| Crystal | Case | Method | Remark | Atomic s spin population ρs in the PAW sphere [electrons] | np↑ − np↓ within the atomic PAW sphere [electrons] |
|---|---|---|---|---|---|
| InGaZnO₄ in the amorphous state | O atom (neighbours Ga at 1.91 Å (which has 4 O), In at 2.08 Å (4 O), In at 2.16 Å (5 O), Zn at 2.25 Å (6 O); 2.68 Å from the defect) at an O vacancy (charge +1; the missing O was bonded to 2 In and 2 Ga; nearest metals In at 2.0 Å, Ga at 2.1 Å, Ga at 2.3 Å, In at 2.6 Å and Zn at 2.9 Å) | r2SCAN | a learned potential made the glass; it may ionize in a larger cell; this form is never the stable one in HSE06 | 0.007 | 0.036 |